DFT results

[DFT-r2SCAN] ZnLiPS4 [I-4], at 0.5 GPa (remark: without LO-TO splitting): highest phonon wavenumber at q = 0 (without LO–TO splitting) = 551 cm-1